TaNbIn (#107), (100) facet, 3.5 Å thick layer / N12 / density of states within about 0.2 eV of the Fermi level: 1.592 states/eV per atom
Al2NP (R3m), neutral P vacancy, 52-atom cell / r²SCAN+D3(BJ) / theoretical widest gap near the Fermi level: 0.454 eV / theoretical gap between filled and empty levels: 0.000 eV
MnS2, neutral Mn vacancy in a sheet, 36-atom cell / DFT-LDA (remark: doubtful: the moment doesn't fit the electron count, so bands are partly filled on this k-mesh) / net spin moment of the cell: 29.23 μB / largest spin moment on one atom: 2.955 μB
ordered Sn0.0625Ge0.5625Si0.375 (#160), point defect Vac_Si[0] (site 1 of 6), supercell of 48 atoms / HSE06 hybrid DFT / theoretical gap between filled and empty levels: 0.000 eV